Calculated properties

r²SCAN gives GaAl3As3Sb (Cm) ((100) plane strained biaxially by -1%) a calculated direct gap E_g,dir of 1.311 eV.

PET-OMAD-S+D3(BJ) (machine-learned potential) gives AgCuGa2S2Te2 (C2) a cell volume per atom of 22.8 A^3/atom.

rMS-RPBEl predicts that MgMoSe4 (C2/c) ((010) in-plane biaxial strain of +3%, no out-of-plane cell relaxation) has a calculated band gap of 0.15 eV.

r2SCAN+D3(BJ)-ATM gives InAlBAs3 (Pmn2_1) a calculated direct gap E_g,dir of 0.663 eV.

GGA-PBEsol predicts that La3LuO6 (P3m1) (uniaxially strained by +1.2% along [0001]) has a cell volume per atom of 15.2 A^3/atom.

M06-2X predicts that CuAuIn2S4 (I-4) has a calculated direct gap E_g,dir of 3.544 eV.

PBEsol+DMFT gives B1-MoN a largest persistent d-electron local moment in the paramagnet of 0.221 μ_B, a max. d-shell μ_inst of 1.711 μ_B and a quasiparticle mass enhancement 1/Z of 1.229.

r²SCAN gives KBaOH (P4/nmm) an E_f of -1.27 eV atom⁻¹.

HSE06 predicts that ScCu3Ga2O6 (P-3m1) has a calculated band gap of 2.49 eV.

HSE06 gives RbKHgO2 (I4mm) a calculated band gap of 3.41 eV.

PET-OMAD-S (machine-learned potential) predicts that SrMg2PtGa (I4mm) has a lowest zone-center optical phonon frequency (negative if imaginary) of 79.61 1/cm.

r²SCAN predicts that Au5Pt (P4/mmm) (remark: without LO-TO splitting) has a highest phonon wavenumber at q = 0 (without LO–TO splitting) of 157 1/cm.

PET-OMat-S (machine-learned potential) gives Hf2TiN (Immm) a lowest zone-center optical phonon frequency (negative if imaginary) of 118.4 1/cm.

r²SCAN gives Si2GeSn (Cm) a cell volume per atom of 25.0 A^3/atom.

GGA-PBEsol predicts that W8NbMo (P-1) (-4.5% biaxial strain in the (001) plane) has a cell volume per atom of 15.0 A^3/atom.

GW (G0W0 from r2SCAN) predicts that Al4NP3 (P-4m2) has a calculated band gap of 2.09 eV.